DFT results

wurtzite CSi (wurtzite-type initial configuration) was studied in GGA-PBEsol, where its density equals 3.220 g/cm³, its mean distance to the nearest neighbour equals 1.883 Å, its lattice constant a equals 3.076 Å, its lattice constant c equals 5.048 Å and its shortest distance from Si to another atom equals 1.883 Å. In the lab, it shows a density of 3.2 g/cm³ (2H wurtzite, single crystal, X-ray density, X-ray diffraction) and a = 3.08, c = 5.05 Å (2H (wurtzite)).
Within GGA-PBEsol, TaSbO5 in Cmcm is found to have a density of 6.609 g/cm³, a mean distance to the nearest neighbour of 1.923 Å, a lattice constant a of 3.862 Å, a lattice constant b of 13.02 Å, a lattice constant c of 7.651 Å and a mean distance from the Sb site to its 6 nearest neighbours of 1.984 Å.